Relaxed structures from a DFT study of one Hf atom on free-standing monolayer h-BN with a Stone-Wales defect

They can include metastable forms and reference structures, such as a clean host or a free molecule. Learned potentials proposed many of the starting structures, and made any amorphous part.

A slab (B36HfN36), relaxed in r2SCAN+rVV10:
73
Lattice="14.9964 0 0 -7.4982 12.9873 0 0 0 14" pbc="T T F"
N 6.778 10.257 5.748
B 5.535 11.012 5.848
B 7.928 11.112 5.913
B 6.828 8.874 6.031
N 4.29 10.353 5.997
N 5.665 12.442 5.965
B 7.125 12.574 6.09
N 5.58 8.194 6.191
N 8.113 8.23 6.229
B 4.326 8.932 6.195
B 3.095 11.14 6.198
B 11.984 0.272 6.252
B 9.321 9.004 6.342
N -5.748 10.502 6.311
N 3.171 12.587 6.267
B 9.416 0.328 6.445
B 8.144 6.797 6.425
N 1.835 10.453 6.368
N 12.027 1.721 6.524
N 6.894 6.089 6.53
N 9.405 6.09 6.536
B 5.625 6.799 6.495
N -4.413 8.306 6.505
N 3.089 8.271 6.471
B 1.843 9.016 6.503
N -3.218 10.519 6.54
B 0.59 11.187 6.473
B -4.483 11.269 6.508
N 0.624 12.627 6.5
B 6.863 0.363 6.642
N 9.452 1.767 6.553
B 10.74 2.458 6.576
N 10.703 3.913 6.646
B 9.437 4.641 6.613
B 10.632 6.84 6.575
B -0.668 9.049 6.634
B -3.18 9.06 6.564
N -0.681 10.491 6.552
B -1.942 11.22 6.585
N 0.276 0.645 6.688
N 6.91 1.798 6.738
B 8.187 2.491 6.658
N 8.179 3.933 6.662
B 6.918 4.659 6.703
N -3.108 6.119 6.712
N -1.923 8.334 6.667
N 0.59 8.326 6.687
N -4.527 12.72 6.724
N -1.933 12.662 6.667
B 4.304 0.407 6.832
B 13.276 2.452 6.79
B 11.939 4.654 6.75
N 4.387 6.136 6.767
B -1.887 6.884 6.775
B 3.13 6.867 6.759
B 5.665 2.526 6.912
N -1.792 3.929 6.908
N 5.668 3.97 6.903
B 0.618 6.9 6.903
N -0.36 1.896 7.005
B 4.424 4.722 6.996
N -0.635 6.181 6.955
N 1.888 6.204 7.023
B 1.744 0.605 7.136
N 4.401 1.835 7.06
B -0.599 4.743 7.098
B 3.21 2.623 7.325
N 3.189 4.062 7.283
B 1.93 4.796 7.275
B 0.749 2.714 7.382
N 0.667 4.122 7.398
N 1.972 1.98 7.513
Hf -6.618 11.662 8.252

A slab (B36HfN36), relaxed in r2SCAN+rVV10:
73
Lattice="14.9964 0 0 -7.4982 12.9873 0 0 0 14" pbc="T T F"
N 1.981 2.005 5.182
B 3.223 2.65 5.342
B 0.749 2.733 5.257
N 0.671 4.138 5.26
N 3.194 4.083 5.387
B 1.93 4.81 5.401
N -0.36 1.892 5.537
B -0.604 4.75 5.538
B 1.756 0.654 5.563
N 4.399 1.848 5.574
B 4.277 0.407 5.737
N 0.279 0.608 5.717
B 5.663 2.535 5.732
N -1.794 3.927 5.701
B 4.426 4.735 5.696
N -0.642 6.187 5.689
N 1.884 6.212 5.665
B 13.282 2.444 5.772
N 5.665 3.979 5.779
B 0.609 6.905 5.762
N -4.564 12.727 5.786
B 6.845 0.364 5.946
N 6.905 1.801 5.879
B 11.937 4.652 5.876
N -3.114 6.116 5.928
B -1.898 6.889 5.857
N -1.936 8.338 5.943
N -1.953 12.665 5.896
N 12.024 1.71 6.029
N 9.448 1.765 6.044
B 8.181 2.493 5.968
B 10.734 2.457 6.015
N 8.175 3.934 6.003
N 10.7 3.911 5.979
B 6.915 4.664 5.995
N 4.383 6.143 5.957
B 3.122 6.869 5.954
N 0.578 8.33 5.967
B -3.199 9.066 6.037
B -0.684 9.054 5.982
N -3.245 10.527 6.004
N -0.7 10.497 6.038
B -1.968 11.223 5.975
B -4.536 11.26 6.036
B 9.403 0.328 6.149
B 9.433 4.642 6.052
B 10.627 6.842 6.091
B 0.57 11.189 6.133
N 0.611 12.629 6.092
N 6.888 6.089 6.207
N 9.399 6.089 6.158
N -4.419 8.302 6.153
N 3.074 8.27 6.248
B 1.827 9.017 6.171
B 11.972 0.272 6.298
B 5.62 6.798 6.254
B 8.141 6.799 6.307
N -5.736 10.481 6.327
N 1.816 10.456 6.274
B 7.129 12.517 6.266
N 3.166 12.586 6.33
B 9.324 9.021 6.353
B 3.075 11.139 6.442
N 8.108 8.23 6.52
B 4.308 8.926 6.536
N 5.681 12.42 6.537
N 5.57 8.192 6.578
B 7.949 11.118 6.598
B 6.826 8.86 6.733
N 4.262 10.352 6.686
B 5.508 11.005 6.79
N 6.768 10.268 6.97
Hf 7.005 11.624 8.818

A slab (B36HfN36), relaxed in r2SCAN+rVV10:
73
Lattice="14.9964 0 0 -7.4982 12.9873 0 0 0 14" pbc="T T F"
B -6.91 12.029 5.76
N 1.013 0.295 6.037
B 7.937 10.854 6.791
B 2.054 0.667 6.905
N -4.372 12.71 7.292
N -5.706 10.468 7.378
B -4.451 11.235 7.388
N 5.535 12.553 7.54
N 6.764 10.395 7.551
B 5.5 11.127 7.619
B 4.351 0.4 7.682
B 11.84 0.352 7.704
N 1.874 1.878 7.715
B 9.314 9.045 7.713
N -3.209 10.511 7.656
N 11.858 1.8 7.809
B 0.593 2.6 7.842
N -4.435 8.33 7.837
B -3.193 9.063 7.791
B -1.944 11.214 7.771
N 3.074 12.63 7.808
N -1.918 12.655 7.808
B 6.833 0.384 7.908
B 9.332 0.373 7.88
N 4.349 1.836 7.897
N 9.345 1.816 7.913
N -0.616 1.859 7.879
B 10.607 2.528 7.891
B 13.119 2.529 7.866
N -1.91 3.989 7.933
N 10.593 3.977 7.95
B 11.837 4.708 7.945
B 10.573 6.882 7.934
N -1.945 8.337 7.908
N 8.07 8.307 7.877
B -0.692 9.047 7.943
B 6.801 8.99 7.883
N 4.282 10.434 7.878
N -0.698 10.489 7.886
B 0.558 11.203 7.923
B 3.051 11.189 7.885
N 0.577 12.645 7.911
Hf 7.495 12.862 7.936
N 6.843 1.824 7.98
B 5.598 2.548 8.024
B 8.098 2.54 7.988
B 3.111 2.572 7.971
N 0.594 4.024 8.008
B -0.672 4.724 8.001
B 9.344 4.701 8.004
N 9.333 6.149 7.995
N -3.174 6.159 7.955
N -0.682 6.168 8.04
B -1.933 6.89 7.969
B 8.083 6.868 8.015
B 4.303 9.01 8.047
N 1.803 10.476 7.973
N 8.093 3.983 8.051
B 1.837 4.726 8.127
B 6.844 4.704 8.129
N 6.836 6.148 8.142
B 0.567 6.882 8.092
N 0.557 8.324 8.05
N 3.057 8.307 8.139
N 5.564 8.297 8.107
B 1.808 9.036 8.056
N 3.09 3.995 8.18
N 5.592 3.986 8.158
B 4.341 4.709 8.209
N 4.328 6.148 8.24
N 1.822 6.162 8.177
B 3.072 6.87 8.2
B 5.578 6.859 8.18

A slab (B36HfN36), relaxed in r2SCAN+rVV10:
73
Lattice="14.9964 0 0 -7.4982 12.9873 0 0 0 14" pbc="T T F"
N 6.776 10.261 5.67
B 5.539 11.014 5.81
B 6.829 8.877 5.941
N 4.287 10.359 5.932
B 7.916 11.095 5.97
N 5.673 12.439 6.011
N 5.579 8.194 6.093
B 4.326 8.935 6.114
N 8.116 8.233 6.163
B 3.096 11.145 6.168
B 7.121 12.551 6.187
B 11.989 0.271 6.283
B 9.324 9.003 6.303
N -5.746 10.498 6.295
N 1.834 10.459 6.337
N 3.174 12.591 6.271
B 5.628 6.805 6.418
B 8.148 6.802 6.367
N 3.089 8.276 6.403
B 9.418 0.331 6.453
N 6.897 6.093 6.465
N 9.408 6.094 6.499
N -4.411 8.308 6.48
B 1.843 9.022 6.459
B 0.59 11.193 6.465
B -4.496 11.263 6.533
N 0.624 12.633 6.505
N 12.032 1.72 6.559
N 9.457 1.77 6.564
B 10.745 2.461 6.592
N 8.184 3.938 6.639
N 10.708 3.916 6.645
B 9.442 4.645 6.591
B 10.636 6.843 6.55
B -3.182 9.065 6.562
B -0.668 9.056 6.622
N -3.222 10.526 6.557
N -0.683 10.499 6.551
B -1.946 11.225 6.6
B 6.863 0.368 6.653
N 6.915 1.804 6.738
B 8.193 2.497 6.655
B 6.924 4.667 6.662
B 11.944 4.657 6.748
N -3.104 6.122 6.7
N 4.392 6.146 6.709
B 3.134 6.876 6.703
N -1.923 8.34 6.66
N 0.591 8.333 6.656
N -1.937 12.668 6.688
B 4.304 0.417 6.85
N 0.287 0.636 6.755
B 13.28 2.452 6.82
B -1.886 6.891 6.764
N -4.544 12.73 6.75
B 5.674 2.537 6.899
N -1.786 3.932 6.915
N 5.674 3.98 6.871
N -0.632 6.19 6.94
B 0.62 6.909 6.874
N 4.407 1.848 7.049
N -0.353 1.898 7.04
B 4.434 4.738 6.96
N 1.893 6.215 6.985
B 1.765 0.657 7.066
B -0.596 4.753 7.092
B 1.937 4.812 7.25
B 3.227 2.649 7.298
N 3.2 4.082 7.261
B 0.754 2.733 7.368
N 0.675 4.138 7.382
N 1.985 2.007 7.458
Hf -6.524 11.603 8.33

A slab (B36HfN36), relaxed in r2SCAN+rVV10:
73
Lattice="14.9964 0 0 -7.4982 12.9873 0 0 0 14" pbc="T T F"
Hf -5.981 12.77 5.589
B 7.096 12.698 6.658
B 7.963 11.067 6.854
N 5.631 12.457 6.862
B 5.537 11.047 7.039
N 6.784 10.305 7.05
N -5.706 10.468 7.133
B 11.967 0.272 7.181
N 8.119 8.236 7.329
B 6.84 8.911 7.301
B 9.345 8.99 7.272
N 4.308 10.377 7.284
N 3.154 12.587 7.297
B 9.403 0.327 7.443
N 12.015 1.721 7.426
N -4.394 8.285 7.429
B 3.093 11.146 7.352
B -4.494 11.226 7.439
N 9.439 1.768 7.507
B 10.732 2.455 7.507
N 9.407 6.084 7.533
B 8.147 6.801 7.506
B 10.642 6.824 7.529
N 5.6 8.232 7.505
B -3.17 9.041 7.521
B 4.344 8.964 7.5
N -3.218 10.504 7.523
N 1.833 10.454 7.515
B 0.585 11.184 7.543
N 0.611 12.624 7.518
B 6.851 0.36 7.623
B 8.179 2.49 7.629
N 10.7 3.907 7.587
B 9.435 4.636 7.593
N -0.686 10.484 7.602
B -1.948 11.208 7.587
N -1.95 12.655 7.636
N 0.284 0.53 7.674
N 6.898 1.795 7.705
B 13.279 2.423 7.678
N 8.174 3.932 7.663
B 11.945 4.635 7.675
N -3.099 6.101 7.65
N 6.899 6.097 7.664
B 5.636 6.817 7.699
B -1.881 6.867 7.739
N -1.916 8.319 7.655
N 3.1 8.288 7.712
B -0.665 9.04 7.682
B 1.847 9.021 7.674
N -4.567 12.705 7.669
B 4.293 0.403 7.774
N -1.787 3.906 7.812
B 6.918 4.66 7.757
N 0.591 8.321 7.787
N -0.353 1.851 7.881
B 5.659 2.523 7.884
N 5.664 3.964 7.931
N 4.393 6.141 7.918
N -0.634 6.163 7.933
B 3.134 6.872 7.92
B 1.724 0.611 7.979
N 4.387 1.825 7.994
B -0.602 4.719 8.031
B 0.615 6.888 7.953
B 4.422 4.715 8.053
N 1.884 6.191 8.092
B 3.198 2.608 8.266
B 0.732 2.68 8.273
N 3.18 4.042 8.279
N 0.659 4.088 8.326
B 1.918 4.773 8.271
N 1.959 1.951 8.411

A slab (B36HfN36, net moment 2 μB), relaxed in r2SCAN+rVV10:
73
Lattice="14.9964 0 0 -7.4982 12.9873 0 0 0 14" pbc="T T F"
Hf 0.591 1.447 5.729
N 6.777 10.269 6.705
B 7.138 12.627 6.723
B 5.53 11.019 6.789
B 7.943 11.103 6.78
N 5.635 12.442 6.808
B 6.829 8.885 6.987
N 4.287 10.354 6.988
B 11.974 0.252 7.123
N 8.11 8.23 7.126
N -5.739 10.491 7.089
N 5.582 8.207 7.191
B 4.328 8.941 7.203
B 9.322 9.02 7.172
B 3.086 11.134 7.161
N 3.154 12.579 7.194
B 8.141 6.803 7.331
N 1.825 10.447 7.345
B 9.404 0.319 7.368
N 12.012 1.713 7.404
N 9.401 6.087 7.413
B 10.627 6.841 7.439
N -4.415 8.299 7.357
B -4.52 11.245 7.406
B 0.579 11.179 7.434
N 0.613 12.62 7.442
N 9.441 1.762 7.455
B 10.723 2.454 7.459
N 10.696 3.908 7.518
B 9.429 4.641 7.496
N 6.893 6.093 7.477
B 5.629 6.811 7.476
N 3.089 8.277 7.483
B 1.838 9.015 7.494
B -3.19 9.053 7.459
N -3.235 10.51 7.469
N -0.692 10.483 7.513
B -1.959 11.208 7.534
B 6.852 0.354 7.576
B 13.237 2.447 7.639
B 8.18 2.488 7.565
N 8.174 3.931 7.566
B 6.918 4.663 7.63
B 11.929 4.65 7.613
N -3.112 6.111 7.582
N -1.929 8.325 7.585
B -0.676 9.042 7.586
N -1.942 12.651 7.612
N 0.259 0.501 7.733
N 6.905 1.794 7.654
B -1.895 6.879 7.673
N 0.584 8.32 7.659
N -4.531 12.691 7.689
B 4.29 0.386 7.755
B 1.772 0.611 7.784
N -0.348 1.866 7.804
B 5.668 2.525 7.816
N -1.797 3.917 7.769
N 5.667 3.97 7.831
N 4.391 6.145 7.758
B 3.132 6.875 7.752
N 4.4 1.832 7.929
B 4.432 4.729 7.944
N -0.643 6.171 7.871
B 0.611 6.896 7.854
B -0.611 4.737 7.984
N 1.884 6.203 7.987
B 3.227 2.633 8.132
N 1.968 1.984 8.168
B 0.754 2.716 8.185
N 3.189 4.061 8.193
B 1.929 4.794 8.188
N 0.661 4.111 8.271

A slab (B36HfN36), relaxed in r2SCAN+rVV10:
73
Lattice="14.9964 0 0 -7.4982 12.9873 0 0 0 14" pbc="T T F"
Hf -6.084 12.983 5.562
B 7.085 12.709 6.722
B 7.988 11.077 6.848
N 6.796 10.296 6.93
N 5.628 12.453 6.881
B 5.541 11.035 6.962
B 11.964 0.264 7.199
B 6.842 8.901 7.207
N 4.306 10.363 7.183
N -5.715 10.458 7.215
N 8.116 8.225 7.303
B 9.339 8.985 7.319
B 3.092 11.135 7.294
N 3.151 12.578 7.283
B 9.4 0.318 7.436
N 5.597 8.22 7.397
B 4.34 8.949 7.391
N 12.015 1.711 7.465
N 9.439 1.758 7.514
B 10.731 2.446 7.531
N 9.404 6.076 7.542
B 8.145 6.791 7.48
N -4.401 8.278 7.484
N 1.831 10.443 7.458
B -4.505 11.214 7.491
B 0.583 11.174 7.514
N 0.608 12.615 7.502
B 6.848 0.35 7.61
B 8.178 2.481 7.622
N 8.172 3.922 7.649
N 10.698 3.898 7.612
B 9.433 4.627 7.599
N 6.895 6.087 7.609
B 5.634 6.808 7.618
B 10.638 6.817 7.562
N 3.097 8.275 7.619
B -3.177 9.034 7.565
B 1.844 9.01 7.609
N -3.226 10.498 7.561
N -0.689 10.476 7.589
B -1.952 11.201 7.593
N -1.954 12.647 7.63
N 0.273 0.526 7.739
N 6.896 1.786 7.689
B 13.276 2.416 7.726
B 11.942 4.628 7.71
B 6.916 4.651 7.72
N -3.103 6.093 7.686
N -1.92 8.312 7.678
N 0.59 8.312 7.75
B -0.669 9.032 7.673
N -4.573 12.7 7.67
B 4.289 0.395 7.764
N 4.391 6.132 7.846
B -1.885 6.86 7.764
B 3.132 6.862 7.848
N -0.355 1.845 7.943
B 5.657 2.515 7.858
N -1.789 3.898 7.852
N 5.661 3.957 7.891
N -0.634 6.156 7.941
B 0.615 6.88 7.929
B 1.725 0.608 8.003
N 4.385 1.819 7.976
B 4.421 4.709 8.006
B -0.602 4.713 8.055
N 1.885 6.184 8.052
B 3.201 2.604 8.258
B 0.736 2.677 8.312
N 3.182 4.037 8.255
N 0.662 4.086 8.345
B 1.921 4.769 8.255
N 1.964 1.946 8.438

A slab (B36HfN36), relaxed in r2SCAN+rVV10:
73
Lattice="14.9964 0 0 -7.4982 12.9873 0 0 0 14" pbc="T T F"
B 7.907 12.068 5.451
N -6.782 12.718 6.684
B 8.071 11.054 6.796
B 1.95 0.446 7.051
N -5.626 10.449 7.153
B -4.394 11.189 7.197
N -4.357 12.66 7.155
B 4.377 0.389 7.383
B 9.364 9.035 7.407
N -3.147 10.483 7.376
N 1.854 1.824 7.469
N 4.36 1.83 7.49
B 3.118 2.557 7.537
N -4.39 8.314 7.516
N 8.101 8.331 7.525
B -3.146 9.04 7.477
N -0.656 10.482 7.539
B -1.9 11.204 7.458
N -1.89 12.65 7.475
B 6.85 0.387 7.582
N 6.854 1.83 7.622
B 5.61 2.555 7.587
N 3.109 3.993 7.615
N 5.607 3.995 7.641
B 1.859 4.721 7.618
B 4.36 4.718 7.634
N 1.854 6.156 7.614
N 4.357 6.16 7.647
B -1.899 6.878 7.633
B 0.6 6.875 7.616
B 3.102 6.873 7.626
B 8.103 6.888 7.616
B 10.603 6.877 7.622
N -1.899 8.319 7.555
N 0.596 8.316 7.59
N 3.092 8.309 7.625
B -0.652 9.039 7.558
B 1.843 9.036 7.613
B 4.338 9.023 7.649
B 6.856 9.065 7.605
N 1.834 10.478 7.641
N 6.853 10.53 7.561
B 0.589 11.205 7.607
N 0.59 12.649 7.639
B 9.33 0.386 7.732
B 0.604 2.577 7.729
B 8.104 2.553 7.703
N 0.613 4.008 7.662
N 8.103 3.996 7.706
B -0.648 4.718 7.726
B 6.857 4.72 7.673
B 9.353 4.717 7.721
N -3.146 6.155 7.678
N -0.649 6.157 7.659
N 6.855 6.163 7.665
N 9.351 6.16 7.653
B 5.608 6.886 7.663
N 5.607 8.332 7.676
N 4.313 10.454 7.677
B 3.076 11.198 7.707
B 5.547 11.168 7.731
N 9.349 1.829 7.772
N -1.896 3.995 7.825
N 10.601 3.992 7.796
B 11.85 4.715 7.77
N 3.066 12.644 7.783
B 11.801 0.373 7.945
B 10.605 2.547 7.851
N 11.854 1.822 7.976
B 13.114 2.557 7.984
N 5.484 12.564 8.044
N -0.6 1.9 8.103
Hf 7.315 12.979 8.549

A slab (B36HfN36), relaxed in r2SCAN+rVV10:
73
Lattice="14.9964 0 0 -7.4982 12.9873 0 0 0 14" pbc="T T F"
B 4.364 0.347 5.934
B 6.857 0.351 5.943
N 0.606 3.979 5.911
B -0.645 4.689 5.938
B 1.857 4.689 5.934
N -0.645 6.128 5.929
N 1.857 6.128 5.927
B -1.895 6.847 5.943
B 0.606 6.848 5.924
B 3.107 6.847 5.943
N -1.893 8.288 5.935
N 0.606 8.289 5.922
N 3.106 8.288 5.939
B -3.142 9.007 5.943
B -0.643 9.009 5.925
B 1.856 9.009 5.929
N -3.139 10.449 5.929
N 4.352 10.449 5.942
N -0.642 10.452 5.922
N 1.855 10.452 5.929
B -4.385 11.168 5.938
B -1.891 11.172 5.924
B 0.606 11.174 5.929
B 3.103 11.172 5.937
N -4.375 12.607 5.91
N -1.888 12.616 5.927
N 0.606 12.617 5.939
N 3.101 12.616 5.942
N 5.587 12.607 5.928
B 1.882 0.336 5.986
B 11.845 0.347 5.951
B 14.327 0.336 5.996
B 9.352 0.351 5.951
N -0.639 1.792 5.998
N 1.852 1.792 5.989
N 4.356 1.794 5.964
N 6.855 1.794 5.959
N 9.354 1.794 5.967
N 11.853 1.794 5.981
B 0.606 2.546 5.986
B 3.117 2.522 5.986
B 5.607 2.517 5.968
B 8.104 2.516 5.971
B 10.602 2.517 5.981
B 13.092 2.522 5.998
N -1.893 3.959 5.974
N 3.105 3.959 5.964
N 5.605 3.959 5.976
N 8.104 3.959 5.982
N 10.604 3.959 5.986
B 4.357 4.682 5.968
B 6.855 4.681 5.982
B 9.354 4.681 5.986
B 11.852 4.682 5.977
N -3.143 6.123 5.962
N 4.356 6.123 5.959
N 6.855 6.123 5.982
N 9.354 6.123 5.984
B 5.606 6.844 5.971
B 8.104 6.844 5.986
B 10.603 6.844 5.971
N -4.393 8.287 5.962
N 5.605 8.287 5.967
N 8.104 8.288 5.986
B 4.354 9.007 5.951
B 6.854 9.007 5.981
B 9.355 9.007 5.977
N -5.642 10.452 5.974
N 6.854 10.452 5.981
B 5.597 11.168 5.951
B 8.104 11.161 5.998
N -6.892 12.621 5.998
Hf 0.616 1.078 8.09

A slab (B36HfN36, net moment 2 μB), relaxed in r2SCAN+rVV10:
73
Lattice="14.9964 0 0 -7.4982 12.9873 0 0 0 14" pbc="T T F"
B -6.648 12.896 5.129
N 1.605 0.185 6.142
Hf 14.513 0.064 7.059
B 2.176 0.511 7.431
N -0.621 1.896 7.859
N 1.914 1.859 7.966
B 0.638 2.574 8.05
N 5.441 12.497 8.147
N -4.332 12.647 8.056
B 13.106 2.526 8.189
N 11.851 1.778 8.328
N -5.693 10.507 8.338
B -4.413 11.215 8.262
B 8.033 11.205 8.271
B 11.788 0.319 8.39
B 4.372 0.368 8.408
B 3.119 2.545 8.374
N -1.907 3.965 8.378
N 0.611 3.978 8.39
B -0.654 4.685 8.45
N 4.363 1.813 8.471
B 10.604 2.51 8.506
N 10.595 3.958 8.522
B 11.84 4.687 8.484
N -3.167 6.134 8.54
N -4.428 8.315 8.52
B -3.176 9.032 8.546
B 9.319 9.049 8.487
N 6.805 10.438 8.458
N -3.18 10.478 8.485
B 5.511 11.116 8.485
N 9.349 1.798 8.642
B 5.602 2.528 8.64
N 3.098 3.968 8.604
B 1.848 4.69 8.579
B 9.347 4.685 8.604
N -0.668 6.125 8.595
N 9.338 6.133 8.6
B -1.919 6.854 8.588
B 8.09 6.855 8.644
B 10.58 6.864 8.555
N -1.929 8.3 8.627
N 8.082 8.303 8.585
B 6.823 8.998 8.61
B -1.924 11.186 8.612
N -1.907 12.628 8.634
B 6.836 0.361 8.719
B 9.322 0.355 8.713
N 6.849 1.804 8.703
B 8.101 2.523 8.681
N 5.598 3.968 8.71
N 8.098 3.967 8.67
B 4.344 4.683 8.72
B 6.848 4.688 8.712
N 1.831 6.122 8.732
N 6.843 6.132 8.724
B 0.578 6.844 8.706
B -0.679 9.014 8.715
N -0.682 10.458 8.731
N 3.059 12.611 8.677
N 4.336 6.122 8.804
B 3.079 6.836 8.814
B 5.586 6.841 8.775
N 0.569 8.286 8.781
N 5.578 8.282 8.76
B 1.818 9.003 8.844
B 4.315 8.985 8.822
N 1.813 10.448 8.846
N 4.297 10.418 8.772
B 0.568 11.177 8.795
B 3.059 11.166 8.775
N 0.578 12.621 8.782
N 3.067 8.274 8.871

A slab (B36HfN36, net moment 2 μB), relaxed in r2SCAN+rVV10:
73
Lattice="14.9964 0 0 -7.4982 12.9873 0 0 0 14" pbc="T T F"
Hf 14.001 0.703 5.756
B 7.956 12.068 5.819
N 1.048 0.33 5.935
B 8.089 10.867 6.931
B 2.022 0.595 6.967
N 5.464 12.536 7.056
N -0.609 1.973 7.295
N -5.643 10.394 7.443
N 6.823 10.369 7.442
B 5.57 11.125 7.393
N -4.389 12.664 7.351
B 11.822 0.326 7.478
N 11.873 1.803 7.533
B -4.419 11.196 7.467
N 1.9 1.892 7.595
B 0.635 2.602 7.628
B 13.13 2.579 7.614
B 4.342 0.373 7.708
B 10.617 2.524 7.775
B 9.354 9 7.826
N 4.344 10.445 7.783
N -3.174 10.484 7.755
B 3.097 11.177 7.849
N -1.91 12.637 7.84
N 3.087 12.623 7.77
B 6.841 0.367 7.926
B 9.345 0.362 7.865
N 4.358 1.815 7.889
N 9.363 1.807 7.854
B 3.121 2.564 7.919
N -1.894 3.989 7.939
N 10.612 3.963 7.927
B -3.16 9.041 7.926
B 6.837 8.993 7.861
B -1.916 11.195 7.85
N 0.595 12.633 7.937
N 6.857 1.809 7.977
B 5.606 2.529 8.019
B 8.11 2.527 7.97
N 0.617 4.003 8.001
N 8.109 3.967 8.047
B -0.641 4.71 8.039
B 9.36 4.686 8.03
B 11.854 4.699 7.996
N -4.396 8.298 7.98
N -1.909 8.319 8.048
N 8.1 8.287 7.953
B 4.349 9.019 8.012
N -0.663 10.476 7.974
N 1.846 10.469 7.998
B 0.593 11.191 7.974
N 5.608 3.97 8.145
B 1.861 4.712 8.149
B 6.858 4.689 8.133
N -3.146 6.14 8.081
N 9.357 6.128 8.082
N -0.651 6.152 8.145
B -1.902 6.873 8.101
B 8.104 6.852 8.084
B 10.602 6.858 8.06
N 0.594 8.315 8.14
N 5.596 8.293 8.072
B -0.657 9.035 8.054
B 1.848 9.03 8.101
N 3.112 3.987 8.154
B 4.36 4.699 8.201
N 4.355 6.141 8.244
N 6.856 6.132 8.162
N 1.853 6.153 8.233
B 0.6 6.872 8.182
B 3.104 6.868 8.227
B 5.604 6.856 8.179
N 3.099 8.31 8.152

A slab (B36HfN36), relaxed in r2SCAN+rVV10:
73
Lattice="14.9964 0 0 -7.4982 12.9873 0 0 0 14" pbc="T T F"
Hf 13.119 1.083 5.906
B 11.845 0.346 8.007
B 14.397 0.346 8.006
N -0.63 1.802 8
N 1.874 1.804 8.029
N 4.373 1.804 8.048
N 6.872 1.804 8.048
N 9.371 1.804 8.029
N 11.875 1.802 8
B 0.635 2.532 8.005
B 3.125 2.526 8.032
B 5.623 2.526 8.041
B 8.12 2.526 8.032
B 10.61 2.532 8.005
B 13.121 2.556 8.007
N 0.624 3.969 8.03
N 3.123 3.969 8.026
N 5.623 3.969 8.028
N 8.122 3.969 8.025
N 10.622 3.969 8.029
B 1.875 4.692 8.033
B 4.374 4.69 8.026
B 6.872 4.69 8.025
B 9.37 4.692 8.031
N 1.874 6.133 8.049
N 4.373 6.133 8.028
N 6.872 6.133 8.027
N 9.371 6.133 8.047
B 3.124 6.854 8.04
B 5.623 6.854 8.025
B 8.121 6.854 8.039
N 3.123 8.297 8.048
N 5.623 8.297 8.024
N 8.122 8.297 8.046
B 4.373 9.017 8.031
B 6.873 9.017 8.03
N 4.372 10.462 8.028
N 6.873 10.462 8.027
B 5.623 11.171 8.004
N 5.623 12.631 8
B 1.882 0.357 8.062
B 4.375 0.361 8.067
B 6.87 0.361 8.067
B 9.363 0.357 8.062
N -1.876 3.989 8.083
B -0.625 4.699 8.063
B 11.87 4.699 8.062
N -3.127 6.138 8.077
N -0.624 6.138 8.078
B -1.876 6.858 8.085
B 0.625 6.857 8.067
B 10.62 6.857 8.066
N -4.375 8.298 8.077
N -1.876 8.299 8.094
N 0.624 8.298 8.079
B -3.125 9.019 8.09
B -0.626 9.019 8.091
B 1.872 9.017 8.067
B 9.373 9.017 8.065
N -5.621 10.458 8.076
N -3.124 10.462 8.094
N -0.627 10.462 8.094
N 1.87 10.458 8.078
B -4.372 11.182 8.084
B -1.876 11.183 8.09
B 0.621 11.182 8.085
B 3.116 11.178 8.062
B 8.13 11.178 8.061
N -6.857 12.617 8.082
N -4.37 12.626 8.077
N -1.876 12.627 8.078
N 0.619 12.626 8.078
N 3.106 12.617 8.083

A slab (B36HfN36, net moment 2 μB), relaxed in r2SCAN+rVV10:
73
Lattice="14.9964 0 0 -7.4982 12.9873 0 0 0 14" pbc="T T F"
B 7.142 12.519 5.888
N 0.354 0.751 6.211
B 7.944 11.131 6.408
N 5.689 12.449 6.406
B 11.953 0.281 6.538
N -5.713 10.476 6.517
N 11.986 1.74 6.608
B -4.483 11.246 6.612
B 9.397 0.334 6.717
N 9.425 1.777 6.728
B 10.697 2.477 6.705
B 9.333 9.036 6.719
N -3.202 10.502 6.694
N 3.166 12.59 6.666
N -4.501 12.709 6.725
B 6.851 0.359 6.821
B 13.23 2.469 6.792
N 10.678 3.923 6.793
B 10.625 6.848 6.834
N -4.403 8.3 6.759
B -3.17 9.05 6.758
N -0.674 10.477 6.833
B 5.551 11.044 6.776
B 3.095 11.15 6.838
B -1.939 11.206 6.761
B 0.588 11.182 6.833
N 0.621 12.623 6.769
N -1.928 12.651 6.792
B 4.294 0.389 6.88
N 6.892 1.799 6.909
B 8.159 2.5 6.858
N -1.808 3.918 6.949
N 8.159 3.941 6.938
B 9.412 4.654 6.87
B 11.917 4.657 6.867
N -3.112 6.112 6.88
N 9.392 6.1 6.883
N -1.911 8.315 6.877
N 8.113 8.263 6.913
B -0.663 9.035 6.928
N 6.796 10.352 6.897
N 1.838 10.454 6.915
B 1.746 0.534 7.036
N -0.4 1.806 6.988
B 8.138 6.823 6.973
B -1.886 6.869 6.956
B 6.849 8.936 7.033
N 4.311 10.397 6.962
B 5.644 2.518 7.094
B 6.905 4.665 7.093
N -0.638 6.149 7.136
N 6.892 6.106 7.12
N 0.59 8.311 7.086
B 1.845 9.019 7.076
B 4.344 8.973 7.135
N 4.383 1.819 7.152
N 5.652 3.96 7.212
B -0.609 4.71 7.195
B 5.632 6.821 7.216
B 0.61 6.875 7.215
N 3.093 8.288 7.201
N 5.602 8.251 7.185
N 4.381 6.131 7.322
B 3.123 6.859 7.315
B 0.733 2.643 7.417
B 3.184 2.574 7.428
B 4.408 4.697 7.353
N 1.868 6.167 7.376
N 1.938 1.91 7.521
N 0.639 4.047 7.487
N 3.16 4.012 7.502
B 1.905 4.741 7.492
Hf 7.243 12.802 8.112
